Calculated properties

Task: estimate the DFT-r2SCAN result for the (010) surface of Sr5N2S2 (C2/m) (9.7 Å film).
Answer: CBM depth below vacuum 2.0 eV